Calculations on the reaction F* + Hf(NMe2)4 → NMe2* + HfF(NMe2)3 (Hf(NMe2)4 = tetrakis(dimethylamido)hafnium) on F-terminated amorphous HfO2 (6.7 F nm⁻²) (1.19 nm² cell) with rev-vdW-DF2//r²SCAN+rVV10 (remark: not checked against measurements; one patch of a glass that a learned potential made; the slab has a lower form) yield a reaction energy from the separated reactants to the adsorbed products of -1.92 eV, an E(separated products) − E(separated reactants) of -0.21 eV and an energy cost of desorbing the volatile by-product of 1.71 eV.